DFT results

At the DFT (r2SCAN) level, cubic SrScAl4 (#216) shows an E_form of -0.31 eV/atom.

At the DFT (r2SCAN) level, trigonal RaGaAlO4 (#150) shows an E_form of -2.84 eV/atom.

According to DFT (r2SCAN), tetragonal ZrTiAg (#129) has an E_form of -0.05 eV/atom.

At the r2SCAN+rVV10 level, triclinic C16H12Cl2O2 (#2) shows an E_form of -0.06 eV/atom.

At the DFT (r2SCAN) level, cubic CmS (#225) shows an E_form of -2.15 eV/atom.

According to DFT (r2SCAN), orthorhombic Pt3Cu3In2 (#47) has an E_form of -0.33 eV/atom.

According to DFT (r2SCAN), monoclinic Sr2InNbO6 (#12) has an E_form of -2.90 eV/atom.

According to r2SCAN+U+rVV10, cubic Rb2AgCrCl6 (#225) has an E_form of -1.65 eV/atom.

At the DFT (r2SCAN) level, YWGe3 (P63/mmc) shows an E_form of -0.23 eV/atom.

At the r2SCAN+U level, monoclinic Ca2CrHfO6 (#14) shows an E_form of -3.17 eV/atom.

At the DFT (r2SCAN) level, Sc2Pd2BiSb (Pm) shows an E_form of -1.02 eV/atom.

According to DFT (r2SCAN), orthorhombic Ni13Au3 (#38) has an E_form of 0.10 eV/atom.

According to r2SCAN+rVV10, orthorhombic H2Te2O3F4 (#43) has an E_form of -1.66 eV/atom.

According to DFT (r2SCAN), hexagonal Sr2Ge (distrontium germanide) (#194) has an E_form of -0.57 eV/atom.

According to DFT (r2SCAN), monoclinic Bi2CuSbO6 (#14) has an E_form of -1.22 eV/atom.

At the DFT (r2SCAN) level, SrMg6Zn4 (P-6m2) shows an E_form of -0.14 eV/atom.

According to DFT (r2SCAN), hexagonal La6NiSn2 (#189) has an E_form of -0.55 eV/atom.

At the r2SCAN+rVV10 level, Cs2AgU2S6 (C2/m) shows an E_form of -1.48 eV/atom.

At the DFT (r2SCAN) level, Ti3TeO8 (P1) shows an E_form of -2.63 eV/atom.

According to r2SCAN+U, monoclinic Sr2Co(CO3)F5 (#14) has an E_form of -2.89 eV/atom.

According to r2SCAN+rVV10, orthorhombic LiBaScTe3 (#63) has an E_form of -1.62 eV/atom.

At the r2SCAN+rVV10 level, KSbI4 (C2/m) shows an E_form of -0.77 eV/atom.

According to DFT (r2SCAN), tetragonal Zr2Ni2AlSb (#122) has an E_form of -0.77 eV/atom.

According to DFT (r2SCAN), monoclinic La3Au3Al (#12) has an E_form of -0.82 eV/atom.

At the r2SCAN+rVV10 level, rhombohedral Rb4La3USe8 (#166) shows an E_form of -1.97 eV/atom.

According to DFT (r2SCAN), orthorhombic CaCoPt2Si2 (#65) has an E_form of -0.83 eV/atom.

At the r2SCAN+rVV10 level, monoclinic Ba2GeTe3 (#15) shows an E_form of -1.32 eV/atom.

According to r2SCAN+rVV10, C8H15N3O3S (P-1) has an E_form of -0.22 eV/atom.

At the DFT (r2SCAN) level, monoclinic Mg2Ag5Au5 (#12) shows an E_form of -0.22 eV/atom.

At the r2SCAN+rVV10 level, monoclinic C8H5ClN2O2 (#14) shows an E_form of -0.17 eV/atom.

At the DFT (r2SCAN) level, tetragonal Hf5CoRu4 (#123) shows an E_form of -0.76 eV/atom.

At the DFT (r2SCAN) level, tetragonal Dy2BiO2 (#139) shows an E_form of -2.98 eV/atom.